First-principles data

Task: estimate the HSE06 result for KYFeCl6 [C2, monoclinic].
Answer: theoretical minimum direct band gap 3.75 eV